compound; system; functional; remark; transition level above valence band of bixbyite In2O3 (+2/+1) [eV]; transition level above valence band of bixbyite In2O3 (+1/0) [eV]
O vacancy near the interface of amorphous Al2O3 on cubic bixbyite In2O3(001); 0.1 Å into the bixbyite In2O3 from interface 2, at a site bonded to 1 Al + 2 In; TASK; "one site in one model; a metastable level in HSE06; the same calculation in HSE06 missed its lab check"; 2.48; 2.18